Simulation summary

In₂SnTeO₈ (space group #65) by GGA-PBEsol -> ΔEf -1.46 eV/atom
MnV₂S₆ (space group #12), isolated sheet, 2 layers by r²SCAN+D3(BJ) -> electronic density of states near the Fermi level (within about 0.2 eV) 0.472 states/eV per atom, spin polarization P close to the Fermi level 46.45 %, largest local spin magnetic moment μ_spin 3.126 Bohr magnetons
1T-HfTe2 (space group P-3m1) by r²SCAN+D3(BJ)-ATM -> electronic density of states near the Fermi level (within about 0.4 eV) 0.192 states/eV per atom
Sr₄GeS₅ (space group #79), In_{Sr} defect, 1 in 16 by CAM-B3LYP (remark: doubtful: the cells may differ in a second way, such as a distortion that only some of them made, so their differences needn't come from the stated change) -> calculated widest band gap in the vicinity of the Fermi level 3.696 eV, calculated highest occupied to lowest unoccupied eigenvalue gap 3.696 eV
AlInB4SbAs5 (space group Cm) by GGA-PBEsol -> V/N 17.7 Å³ per atom
RuCo₄Ni (space group #38) by HSE -> net magnetic moment μ 1.61 μB/atom
Ta2Rh2In (space group I4/mmm), (101) surface, 9.3 Å film by GGA-PBEsol -> calculated E_gap 0.00 eV
Cs2TaBr6 (space group Fm-3m), (110) surface, 11.3 Å film by SOGGA (remark: doubtful: it includes the strain energy of another functional's geometry) -> surface formation energy 0.10 J/m2
Cu₃In₂ (space group #164), V_{In}× defect, 45-atom cell, Cu-rich by MACE-MPA-0 (machine-learned potential) -> formation energy E_f 0.92 eV
LaCuIn₃ (space group #107) by PET-OMAD-S (machine-learned potential) (remark: without LO-TO splitting) -> highest Γ-point phonon frequency 218 cm⁻¹
WCo₄Al (space group #164) by MACE-MPA-0 (machine-learned potential) -> bulk modulus B0 199 GPa
In₃Se₂S₂ (space group #74) by r²SCAN -> volumetric mass density 5.228 g cm⁻³, average nearest-neighbor distance ⟨dNN⟩ 2.638 angstrom, cell length a 7.955 angstrom, lattice constant b 8.260 angstrom, c-axis length 10.95 angstrom, avg. distance from S to its 4 NNs 2.652 angstrom